Compound & Space group & System & Functional & Electron work function [eV] \\
\hline
MnCoP & Pnma, No. 62 & (210)-oriented surface & r2SCAN meta-GGA & 4.52 \\